DFT results

Calculations on CaPbMo2O8 in I-4 with SevenNet-l3i5 (machine-learned potential) yield a G_Hill of 24.87 GPa, a Young's modulus (Voigt–Reuss–Hill average) of 66.11 GPa, a C11 of 104.4 GPa, a C12 of 49.54 GPa, a C13 of 46.04 GPa and a C33 of 91.02 GPa.

With PBEsol, we obtain for hexagonal VCrPt₆ in P-6m2, #187 a G_Hill of 86.30 GPa, a Young's modulus (Voigt–Reuss–Hill average) of 233.7 GPa, a C11 of 410.7 GPa, a C12 of 186.8 GPa, a C13 of 204.9 GPa and a C33 of 390.6 GPa.

With vdW-DF3-opt1, we obtain for COTe in R3m a G_Hill of 5.04 GPa, a Young's modulus (Voigt–Reuss–Hill average) of 12.51 GPa, a C11 of 12.01 GPa, a C12 of 4.20 GPa and a C13 of 2.16 GPa.

With MACE-MPA-0 (machine-learned potential), we obtain for monoclinic Fe₅Ni₆Sn in C2/m, #12 a G_Hill of 69.46 GPa, a Young's modulus (Voigt–Reuss–Hill average) of 182.7 GPa, an isotropic Poisson ratio (VRH) of 0.315, a polycrystalline P-wave velocity of 5.467 km s⁻¹, an aggregate shear-wave velocity VS of 2.840 km s⁻¹ and a Debye temperature derived from elastic moduli of 412.7 K.